With r²SCAN, we obtain for VWCoIr (space group No. 47) a states at the Fermi level per eV per atom of its element (V 3d) of 1.02, a states at the Fermi level per eV per atom of its element (W 5d) of 0.66, a states at the Fermi level per eV per atom of its element (Co 3d) of 0.66 and a states at the Fermi level per eV per atom of its element (Ir 5d) of 0.38.
Calculations on Mn₄ZnSnC₂ (space group No. 187) with r²SCAN yield a states at the Fermi level per eV per atom of its element (Mn 3d) of 0.49, a states at the Fermi level per eV per atom of its element (Zn 3d) of 0.008, a states at the Fermi level per eV per atom of its element (Sn 5s) of 0.12, a states at the Fermi level per eV per atom of its element (Sn 5p) of 0.17 and a states at the Fermi level per eV per atom of its element (C 2p) of 0.082.
With r²SCAN, we obtain for La₂Pd₃GaSn₄ (space group No. 115) a states at the Fermi level per eV per atom of its element (La 5d) of 0.58, a states at the Fermi level per eV per atom of its element (La 4f) of 0.099, a states at the Fermi level per eV per atom of its element (Pd 4d) of 0.19, a states at the Fermi level per eV per atom of its element (Ga 4s) of 0.066, a states at the Fermi level per eV per atom of its element (Ga 4p) of 0.16 and a states at the Fermi level per eV per atom of its element (Sn 5s) of 0.048.
Calculations on PdGa5 (space group I4/mcm) with r²SCAN yield a states at the Fermi level per eV per atom of its element (Pd 4d) of 0.11, a states at the Fermi level per eV per atom of its element (Ga 4s) of 0.058 and a states at the Fermi level per eV per atom of its element (Ga 4p) of 0.15.
With r²SCAN, we obtain for TaNiCuAl (space group No. 216) a states at the Fermi level per eV per atom of its element (Ta 5d) of 0.78, a states at the Fermi level per eV per atom of its element (Ni 3d) of 0.51, a states at the Fermi level per eV per atom of its element (Cu 3d) of 0.069 and a states at the Fermi level per eV per atom of its element (Al 3p) of 0.18.
Calculations on Rb₂Cu₃AcF₁₂ (space group No. 166) with r²SCAN yield a states at the Fermi level per eV per atom of its element (Cu 3d) of 0.18, a states at the Fermi level per eV per atom of its element (Ac 6d) of 0.001, a states at the Fermi level per eV per atom of its element (Ac 5f) of 0.00 and a states at the Fermi level per eV per atom of its element (F 2p) of 0.017.
Calculations on Y2IrZn16 (space group R3m) with r²SCAN yield a states at the Fermi level per eV per atom of its element (Y 4d) of 1.14, a states at the Fermi level per eV per atom of its element (Ir 5d) of 0.61 and a states at the Fermi level per eV per atom of its element (Zn 3d) of 0.011.
Calculations on Ni₇SiAs₂P₂ (space group No. 139) with r²SCAN yield a states at the Fermi level per eV per atom of its element (Ni 3d) of 0.33, a states at the Fermi level per eV per atom of its element (Si 3p) of 0.18, a states at the Fermi level per eV per atom of its element (As 4s) of 0.067, a states at the Fermi level per eV per atom of its element (As 4p) of 0.39 and a states at the Fermi level per eV per atom of its element (P 3p) of 0.24.
With r²SCAN, we obtain for Rh₂Au₂Zn₃ (space group No. 166) a states at the Fermi level per eV per atom of its element (Rh 4d) of 0.32, a states at the Fermi level per eV per atom of its element (Au 5d) of 0.030 and a states at the Fermi level per eV per atom of its element (Zn 3d) of 0.010.
With r²SCAN+rVV10, we obtain for NiMnSnSe3 (space group P21/m) a states at the Fermi level per eV per atom of its element (Ni 3d) of 0.89, a states at the Fermi level per eV per atom of its element (Mn 3d) of 0.11, a states at the Fermi level per eV per atom of its element (Sn 5s) of 0.11, a states at the Fermi level per eV per atom of its element (Sn 5p) of 0.061 and a states at the Fermi level per eV per atom of its element (Se 4p) of 0.28.
Calculations on BaCu₃S₃ (space group No. 148) with r²SCAN yield a states at the Fermi level per eV per atom of its element (Ba 5d) of 0.12, a states at the Fermi level per eV per atom of its element (Cu 3d) of 0.65 and a states at the Fermi level per eV per atom of its element (S 3p) of 0.65.
Calculations on SmCoGe (space group No. 62) with r²SCAN yield a states at the Fermi level per eV per atom of its element (Sm 5d) of 0.55, a states at the Fermi level per eV per atom of its element (Co 3d) of 0.93, a states at the Fermi level per eV per atom of its element (Ge 4s) of 0.020 and a states at the Fermi level per eV per atom of its element (Ge 4p) of 0.34.